First-principles data

## TiN adsorbed on N/Ti-terminated TiN(100)
rev-vdW-DF2 results
shortest interfacial Ti–N bond, adsorbate Ti to surface N: 1.92 angstrom
shortest titanium-titanium bond from adsorbate to surface: 2.74 angstrom
shortest interfacial N–Ti bond, adsorbate N to surface Ti: 1.89 angstrom
intramolecular Ti–N bond length of the adsorbed species: 1.73 angstrom